crystal	case	theory	remark	isotropic ¹⁷O hyperfine coupling [MHz]	principal ¹⁷O hyperfine value (smallest in size) [MHz]	principal ¹⁷O hyperfine value (middle in size) [MHz]	principal ¹⁷O hyperfine value (largest in size) [MHz]
a-InGaZnO4 obtained at a quenching rate of 270 K ps⁻¹	O atom (neighbours Ga at 1.82 Å (which has 4 O), Zn at 1.93 Å (4 O), In at 2.11 Å (4 O); 2.73 Å from the defect) at an O vacancy (charge +1; the missing O was bonded to 1 In and 3 Zn; nearest metals In at 1.8 Å, Zn at 2.2 Å, Zn at 2.4 Å, Zn at 2.5 Å and Ga at 3.5 Å)	LAK on r2SCAN geometries	not checked against measurements; a learned potential made the glass; it may ionize in a larger cell; this form is never the stable one in HSE06	-84.0	-75.0	-75.0	-102